Calculated properties

When Al2At3 [I4_1/amd, no. 141] is calculated with DFT (r2SCAN) (remark: doubtful: the k-mesh, or the interpolation on it, may be too coarse), the density of states within about 0.2 eV of the Fermi energy is 0.445 states/eV per atom. We ran PET-MAD-S 1.6+D3(BJ) (machine-learned potential) on Cd4MgSe2Te3 [R3m, no. 160] and found that its compression modulus is 42 GPa.